Simulation summary

Formula & Symmetry & System & Method & Remark & Result \\
\hline
Ba$_3$Hg$_{10}$In & Immm, No. 71 & relaxed using the r2SCAN functional, a the shortest axis and c the longest & HSE06 + Boltzmann transport with a constant mean free path & the same calculation in r2SCAN missed its lab check; a component's sign depends on the scattering that is assumed & ordinary weak-field Hall coefficient at 295 K (negative if electron-like) (field along a) 0.619 ×10⁻¹⁰ m³/C; ordinary weak-field Hall coefficient at 295 K (negative if electron-like) (field along b) 0.740 ×10⁻¹⁰ m³/C; ordinary weak-field Hall coefficient at 295 K (negative if electron-like) (field along c) -3.09 ×10⁻¹⁰ m³/C; ordinary weak-field Hall coefficient at 295 K (negative if electron-like) (averaged over directions) -0.578 ×10⁻¹⁰ m³/C \\
HgK & P$\bar{1}$, No. 2 & relaxed using the r2SCAN functional, a the shortest axis and c the longest & LAK + Boltzmann transport with a constant mean free path & the same calculation in r2SCAN missed its lab check; a component's sign depends on the scattering that is assumed; so anisotropic that a polycrystal's value can lie far from the mean & ordinary weak-field Hall coefficient at 295 K (negative if electron-like) (averaged over directions) -2.67 ×10⁻¹⁰ m³/C \\
Heusler CuRh$_2$Sn & Fm$\bar{3}$m, No. 225 & r2SCAN lattice parameters and atomic positions & PBEsol + Boltzmann transport with a constant mean free path & the same calculation in r2SCAN missed its lab check & ordinary weak-field Hall coefficient at 295 K (negative if electron-like) 4.29 ×10⁻¹⁰ m³/C \\
BaAs3 & C2/m & r2SCAN structure, axes c < b < a & PBEsol + Boltzmann transport with a constant relaxation time & the same calculation in r2SCAN missed its lab check on Hall coefficients for a constant mean free path; without dispersion, so weakly bound layers or chains may lie too far apart; it has a gap, or nearly one, in some functional, so may be no metal; so anisotropic that a polycrystal's value can lie far from the mean & ordinary weak-field Hall coefficient at 295 K (negative if electron-like) (averaged over directions) -3.98 ×10⁻¹⁰ m³/C \\
Heusler LiNi$_2$Sn & - & r2SCAN lattice parameters and atomic positions & PBEsol + Boltzmann transport with a constant relaxation time & the same calculation in r2SCAN missed its lab check on Hall coefficients for a constant mean free path; the lattice has imaginary phonons at 295 K in one or more functionals & ordinary weak-field Hall coefficient at 295 K (negative if electron-like) 0.332 ×10⁻¹⁰ m³/C \\
D022 Al$_3$Hf & I4/mmm, No. 139 & - & PBEsol + Boltzmann transport with electron-phonon scattering & the same calculation in r2SCAN missed its lab check on Hall coefficients for a constant mean free path & ordinary weak-field Hall coefficient at 295 K (negative if electron-like) (field along a) -0.037 ×10⁻¹⁰ m³/C; ordinary weak-field Hall coefficient at 295 K (negative if electron-like) (field along c) 1.63 ×10⁻¹⁰ m³/C; ordinary weak-field Hall coefficient at 295 K (negative if electron-like) (averaged over directions) 0.519 ×10⁻¹⁰ m³/C; phonon-limited Hall mobility at 295 K (from the means over directions) 5.3 cm²/(V s) \\
Mg3In & R-3m & r2SCAN structure & HSE06 + Boltzmann transport with a constant relaxation time & the same calculation in r2SCAN missed its lab check on Hall coefficients for a constant mean free path & ordinary weak-field Hall coefficient at 295 K (negative if electron-like) (field along a) 0.927 ×10⁻¹⁰ m³/C; ordinary weak-field Hall coefficient at 295 K (negative if electron-like) (field along c) -0.731 ×10⁻¹⁰ m³/C; ordinary weak-field Hall coefficient at 295 K (negative if electron-like) (averaged over directions) 0.374 ×10⁻¹⁰ m³/C \\
GeLiRh$_2$ & Fm$\bar{3}$m, No. 225 & r2SCAN lattice parameters and atomic positions & r²SCAN + SOC + Boltzmann transport with a constant mean free path & the same calculation in r2SCAN missed its lab check & ordinary weak-field Hall coefficient at 295 K (negative if electron-like) 3.00 ×10⁻¹⁰ m³/C \\
P$_3$Sn & R$\bar{3}$m, No. 166 & r2SCAN lattice parameters and atomic positions & LAK + Boltzmann transport with a constant mean free path & the same calculation in r2SCAN missed its lab check & ordinary weak-field Hall coefficient at 295 K (negative if electron-like) (field along a) -3.30 ×10⁻¹⁰ m³/C; ordinary weak-field Hall coefficient at 295 K (negative if electron-like) (field along c) -0.120 ×10⁻¹⁰ m³/C; ordinary weak-field Hall coefficient at 295 K (negative if electron-like) (averaged over directions) -2.24 ×10⁻¹⁰ m³/C \\
Cd$_3$Y & Fm$\bar{3}$m, No. 225 & r2SCAN lattice parameters and atomic positions & r²SCAN + Boltzmann transport with a constant mean free path & this method missed its lab check & ordinary weak-field Hall coefficient at 295 K (negative if electron-like) -4.29 ×10⁻¹⁰ m³/C \\
LaAlGe & I41md & r2SCAN structure & PBEsol + Boltzmann transport with a constant relaxation time & the same calculation in r2SCAN missed its lab check on Hall coefficients for a constant mean free path & ordinary weak-field Hall coefficient at 295 K (negative if electron-like) (field along a) 6.36 ×10⁻¹⁰ m³/C; ordinary weak-field Hall coefficient at 295 K (negative if electron-like) (field along c) 40.6 ×10⁻¹⁰ m³/C; ordinary weak-field Hall coefficient at 295 K (negative if electron-like) (averaged over directions) 17.8 ×10⁻¹⁰ m³/C \\
WGe2 & Pnma & r2SCAN structure, axes b < a < c & r²SCAN + Boltzmann transport with a constant mean free path & this method missed its lab check; a component's sign depends on the scattering that is assumed; the bands' parts of the mean Hall coefficient nearly cancel, so unequal scattering could change even its sign & ordinary weak-field Hall coefficient at 295 K (negative if electron-like) (field along a) 20.3 ×10⁻¹⁰ m³/C; ordinary weak-field Hall coefficient at 295 K (negative if electron-like) (field along b) -43.1 ×10⁻¹⁰ m³/C; ordinary weak-field Hall coefficient at 295 K (negative if electron-like) (field along c) -1.62 ×10⁻¹⁰ m³/C; ordinary weak-field Hall coefficient at 295 K (negative if electron-like) (averaged over directions) -8.14 ×10⁻¹⁰ m³/C \\
CsO$_6$Te$_2$ & Fd$\bar{3}$m, No. 227 & r2SCAN lattice parameters and atomic positions & PBEsol + Boltzmann transport with a constant relaxation time & the same calculation in r2SCAN missed its lab check on Hall coefficients for a constant mean free path; the mean Hall coefficient's sign depends on the scattering that is assumed & ordinary weak-field Hall coefficient at 295 K (negative if electron-like) -19.0 ×10⁻¹⁰ m³/C \\
La2Cu2In & P4/mbm & r2SCAN structure & r²SCAN + Boltzmann transport with a constant mean free path & this method missed its lab check; the mean Hall coefficient's sign depends on the scattering that is assumed; the bands' parts of the mean Hall coefficient nearly cancel, so unequal scattering could change even its sign & ordinary weak-field Hall coefficient at 295 K (negative if electron-like) (field along a) 0.447 ×10⁻¹⁰ m³/C; ordinary weak-field Hall coefficient at 295 K (negative if electron-like) (field along c) 2.58 ×10⁻¹⁰ m³/C; ordinary weak-field Hall coefficient at 295 K (negative if electron-like) (averaged over directions) 1.16 ×10⁻¹⁰ m³/C \\
pyrite-type PtBi2 & Pa-3 & r2SCAN structure & PBEsol + Boltzmann transport with a constant mean free path & the same calculation in r2SCAN missed its lab check; without dispersion, so weakly bound layers or chains may lie too far apart; the mean Hall coefficient's sign depends on the scattering that is assumed & ordinary weak-field Hall coefficient at 295 K (negative if electron-like) 4.37 ×10⁻¹⁰ m³/C \\
Pb$_3$TeZr$_5$ & P6$_3$/mcm, No. 193 & r2SCAN lattice parameters and atomic positions & LAK + Boltzmann transport with a constant relaxation time & the same calculation in r2SCAN missed its lab check on Hall coefficients for a constant mean free path & ordinary weak-field Hall coefficient at 295 K (negative if electron-like) (field along a) 30.7 ×10⁻¹⁰ m³/C; ordinary weak-field Hall coefficient at 295 K (negative if electron-like) (field along c) -20.2 ×10⁻¹⁰ m³/C; ordinary weak-field Hall coefficient at 295 K (negative if electron-like) (averaged over directions) 13.7 ×10⁻¹⁰ m³/C \\
NiBi2 & C2/m & r2SCAN structure, axes b < c < a & r²SCAN + Boltzmann transport with a constant mean free path & this method missed its lab check; the mean Hall coefficient's sign depends on the scattering that is assumed; the bands' parts of the mean Hall coefficient nearly cancel, so unequal scattering could change even its sign & ordinary weak-field Hall coefficient at 295 K (negative if electron-like) (averaged over directions) -1.40 ×10⁻¹⁰ m³/C \\
AgInSe2 & R-3m & r2SCAN structure & r²SCAN + SOC + Boltzmann transport with a constant mean free path & the same calculation in r2SCAN missed its lab check; it has a gap, or nearly one, in some functional, so may be no metal; the lattice has imaginary phonons at 295 K in one or more functionals; the mean Hall coefficient's sign depends on the scattering that is assumed & ordinary weak-field Hall coefficient at 295 K (negative if electron-like) (field along a) 4.51 ×10⁻¹⁰ m³/C; ordinary weak-field Hall coefficient at 295 K (negative if electron-like) (field along c) 28.9 ×10⁻¹⁰ m³/C; ordinary weak-field Hall coefficient at 295 K (negative if electron-like) (averaged over directions) 12.6 ×10⁻¹⁰ m³/C \\
BaLi$_2$Si & Pmmn, No. 59 & r2SCAN-relaxed structure, a < c < b & r²SCAN + Boltzmann transport with a constant mean free path & this method missed its lab check; its Fermi surface is small, so slight doping could change this greatly; the mean Hall coefficient's sign depends on the scattering that is assumed; the bands' parts of the mean Hall coefficient nearly cancel, so unequal scattering could change even its sign; so anisotropic that a polycrystal's value can lie far from the mean & ordinary weak-field Hall coefficient at 295 K (negative if electron-like) (field along a) -114 ×10⁻¹⁰ m³/C; ordinary weak-field Hall coefficient at 295 K (negative if electron-like) (field along b) -131 ×10⁻¹⁰ m³/C; ordinary weak-field Hall coefficient at 295 K (negative if electron-like) (field along c) 276 ×10⁻¹⁰ m³/C; ordinary weak-field Hall coefficient at 295 K (negative if electron-like) (averaged over directions) 10.5 ×10⁻¹⁰ m³/C \\
La3HfBi5 & P63/mcm & r2SCAN structure & r²SCAN + Boltzmann transport with a constant mean free path & this method missed its lab check; without dispersion, so weakly bound layers or chains may lie too far apart; the bands' parts of the mean Hall coefficient nearly cancel, so unequal scattering could change even its sign; so anisotropic that a polycrystal's value can lie far from the mean & ordinary weak-field Hall coefficient at 295 K (negative if electron-like) (field along a) 13.1 ×10⁻¹⁰ m³/C; ordinary weak-field Hall coefficient at 295 K (negative if electron-like) (field along c) -26.0 ×10⁻¹⁰ m³/C; ordinary weak-field Hall coefficient at 295 K (negative if electron-like) (averaged over directions) 0.066 ×10⁻¹⁰ m³/C \\
B$_3$Os$_2$ & P6$_3$/mmc, No. 194 & r2SCAN lattice parameters and atomic positions & r²SCAN + SOC + Boltzmann transport with a constant mean free path & the same calculation in r2SCAN missed its lab check & ordinary weak-field Hall coefficient at 295 K (negative if electron-like) (field along a) 6.15 ×10⁻¹⁰ m³/C; ordinary weak-field Hall coefficient at 295 K (negative if electron-like) (field along c) -1.92 ×10⁻¹⁰ m³/C; ordinary weak-field Hall coefficient at 295 K (negative if electron-like) (averaged over directions) 3.46 ×10⁻¹⁰ m³/C \\
AsNbNi & Pnma, No. 62 & r²SCAN meta-GGA geometry, axes labelled c, a, b from longest to shortest & LAK + Boltzmann transport with a constant mean free path & the same calculation in r2SCAN missed its lab check & ordinary weak-field Hall coefficient at 295 K (negative if electron-like) (field along a) 27.2 ×10⁻¹⁰ m³/C; ordinary weak-field Hall coefficient at 295 K (negative if electron-like) (field along b) 35.9 ×10⁻¹⁰ m³/C; ordinary weak-field Hall coefficient at 295 K (negative if electron-like) (field along c) -11.4 ×10⁻¹⁰ m³/C; ordinary weak-field Hall coefficient at 295 K (negative if electron-like) (averaged over directions) 17.3 ×10⁻¹⁰ m³/C \\
Sn$_3$Zr$_5$ & P6$_3$/mcm, No. 193 & r2SCAN lattice parameters and atomic positions & PBEsol + Boltzmann transport with a constant mean free path & the same calculation in r2SCAN missed its lab check; a component's sign depends on the scattering that is assumed & ordinary weak-field Hall coefficient at 295 K (negative if electron-like) (field along a) -1.12 ×10⁻¹⁰ m³/C; ordinary weak-field Hall coefficient at 295 K (negative if electron-like) (field along c) 8.67 ×10⁻¹⁰ m³/C; ordinary weak-field Hall coefficient at 295 K (negative if electron-like) (averaged over directions) 2.15 ×10⁻¹⁰ m³/C \\
CTlZr$_2$ MAX phase & - & r2SCAN lattice parameters and atomic positions & HSE06 + Boltzmann transport with a constant mean free path & the same calculation in r2SCAN missed its lab check; so anisotropic that a polycrystal's value can lie far from the mean & ordinary weak-field Hall coefficient at 295 K (negative if electron-like) (field along a) 6.98 ×10⁻¹⁰ m³/C; ordinary weak-field Hall coefficient at 295 K (negative if electron-like) (field along c) 5.34 ×10⁻¹⁰ m³/C; ordinary weak-field Hall coefficient at 295 K (negative if electron-like) (averaged over directions) 6.43 ×10⁻¹⁰ m³/C \\